First-principles data

Within r²SCAN, NaVO2F2 (P2_1) is found to have a per-axis rms displacement of Na atoms from equilibrium at 298 K of 0.122 Å, a per-axis rms displacement of V atoms from equilibrium at 298 K of 0.087 Å, a per-axis rms displacement of O atoms from equilibrium at 298 K of 0.122 Å and a per-axis rms displacement of F atoms from equilibrium at 298 K of 0.118 Å.
Within r²SCAN, AgSc(SeO4)2 (C2/m) is found to have a per-axis rms displacement of Ag atoms from equilibrium at 298 K of 0.179 Å, a per-axis rms displacement of Sc atoms from equilibrium at 298 K of 0.101 Å, a per-axis rms displacement of Se atoms from equilibrium at 298 K of 0.101 Å and a per-axis rms displacement of O atoms from equilibrium at 298 K of 0.139 Å.
Cu2SnS2 (Pm) was studied in r²SCAN, where its per-axis rms displacement of Cu atoms from equilibrium at 298 K equals 0.186 Å, its per-axis rms displacement of Sn atoms from equilibrium at 298 K equals 0.133 Å and its per-axis rms displacement of S atoms from equilibrium at 298 K equals 0.135 Å.